C1 (CaF2-type) CoSi2 with Ta substituted on Co sites at the Σ11 (113)[1-10] symmetric tilt grain boundary, substituting for Co 1.3 Å from the boundary plane, one solute atom per 0.94 nm² by r2SCAN meta-GGA (remark: not checked against measurements) → segregation energy from its most stable form, off the lattice sites beside an empty Co site, in bulk CoSi2 (negative if bound) -1.48 eV
elementary step CH3CCH* → CH3CC* + H* at the Al/Ru-terminated (110) surface of RuAl by rev-vdW-DF2 (remark: not checked against measurements) → energy of reaction with all species adsorbed separately 0.25 eV